Computed values

According to r2SCAN+rVV10, Bi4ZrScY2 in P2/m has a Fermi-level DOS including spin-orbit effects of 0.40 per eV per atom.

At the r2SCAN level, Ga3Zr4Hf2C3 in C2/c shows a Fermi-level DOS including spin-orbit effects of 0.30 per eV per atom.

At the r2SCAN level, Tm5Ir4Si10 in P4/mbm shows a Fermi-level DOS including spin-orbit effects of 0.36 per eV per atom.

At the r2SCAN level, OsPuGeH2 in Cmcm shows a Fermi-level DOS including spin-orbit effects of 0.37 per eV per atom.

At the r2SCAN level, GaPtEu in Pnma shows a Fermi-level DOS including spin-orbit effects of 1.13 per eV per atom.

At the r2SCAN level, Pt4Pd2Nb in C2/m shows a Fermi-level DOS including spin-orbit effects of 0.78 per eV per atom.

According to r2SCAN, NbNi14Sn in P4/mmm has a Fermi-level DOS including spin-orbit effects of 0.88 per eV per atom.

According to r2SCAN, SnNi4Zr in F-43m has a Fermi-level DOS including spin-orbit effects of 0.84 per eV per atom.

At the r2SCAN level, Al4GaPt3Sr2 in P-4m2 shows a Fermi-level DOS including spin-orbit effects of 0.46 per eV per atom.

According to r2SCAN+rVV10, U2PaNa3Te6 in C2/m has a Fermi-level DOS including spin-orbit effects of 0.34 per eV per atom.

According to r2SCAN, RhTa2Ti3 in Cmmm has a Fermi-level DOS including spin-orbit effects of 1.07 per eV per atom and an atomization energy per atom with SOC of 5.95 eV per atom.

At the r2SCAN+rVV10 level, In2TbPmTe4 in P2/m shows a Fermi-level DOS including spin-orbit effects of 0.03 per eV per atom.

At the r2SCAN level, Cu5Pd6Ta in Cmmm shows a Fermi-level DOS including spin-orbit effects of 0.29 per eV per atom.

At the r2SCAN level, TiHfSbAs in P63mc shows a Fermi-level DOS including spin-orbit effects of 0.31 per eV per atom.

According to r2SCAN, Sn2IrLa3 in Pnma has a Fermi-level DOS including spin-orbit effects of 0.19 per eV per atom.

At the r2SCAN level, UMnAgSe4 in Imma shows a Fermi-level DOS including spin-orbit effects of 0.36 per eV per atom.

At the r2SCAN level, SnInZnSc in Pmmm shows a Fermi-level DOS including spin-orbit effects of 0.46 per eV per atom.

At the r2SCAN level, Sc2HfNi3 in Cmmm shows a Fermi-level DOS including spin-orbit effects of 0.73 per eV per atom and an atomization energy per atom with SOC of 5.08 eV per atom.

At the r2SCAN level, Sr6PtAu3 in P21/c shows a Fermi-level DOS including spin-orbit effects of 0.53 per eV per atom.

At the r2SCAN+rVV10 level, La3CBi in Pm-3m shows a Fermi-level DOS including spin-orbit effects of 0.73 per eV per atom.

At the r2SCAN level, AgPtBr2F4 in C2/m shows a Fermi-level DOS including spin-orbit effects of 0.39 per eV per atom.

At the r2SCAN level, Sn3In3Mg in R-3 shows a Fermi-level DOS including spin-orbit effects of 0.48 per eV per atom.

According to r2SCAN, AuCu3Ba4 in Pmm2 has a Fermi-level DOS including spin-orbit effects of 0.72 per eV per atom.

According to r2SCAN+rVV10, Sn3AsTeSe in P21/m has a Fermi-level DOS including spin-orbit effects of 0.35 per eV per atom.